DFT results

At the one-shot HSE06 on r2SCAN+rVV10 orbitals and geometries level, a vacuum-separated ZrO₂ (100) slab containing 6 cation planes and constructed from the nonpolar orthorhombic structure (space group Pbcn) (top and bottom surfaces each with 1 O swapped for as many NH per 29 Å², Miller indices of the 5.0 × 5.6 × 5.2 Å cell) (remark: not checked against measurements; the Pbcn crystal isn't quite a minimum; the bare film is only metastable; it may have no barrier to the lower form; sensitive to the arrangement of H; only metastable) shows a change in ionization potential relative to the bare film (from the bulk VBM, averaged over both surfaces) of -1.18 eV.

According to one-shot HSE06 on r2SCAN+rVV10 orbitals and geometries, an unsupported orthorhombic TiO₂(100) film (α-PbO₂ type, Pbcn, 6 cation layers) (indices for (a, b, c) = (4.5, 5.5, 4.9) Å, 3 H₂O(ads) per 27 Å² on each side) (remark: not checked against measurements; some molecules are loosely bound and turn easily; sensitive to the arrangement of H) has a change in ionization potential relative to the bare film (from the bulk VBM, averaged over both surfaces) of -0.84 eV.

According to r2SCAN+rVV10, a freestanding HfO₂ membrane with (112) faces and 8 cation layers, derived from the tetragonal P42/nmc polymorph (indices for (a, b, c) = (3.6, 3.6, 5.2) Å, 2 H₂O(ads) per 36 Å² on each side) (remark: not checked against measurements; the bare film is only metastable; it may have no barrier to the lower form; sensitive to the arrangement of H; only metastable) has a change in ionization potential relative to the bare film (from the bulk VBM, averaged over both surfaces) of 0.69 eV.